With rev-vdW-DF2, we obtain for HfZrSn6S16 (space group Cm) an energy of mixing ΔE_mix (reference states: ZrSn3S8 and HfSn3S8, both in space group P3m1) of 0.050 meV per atom.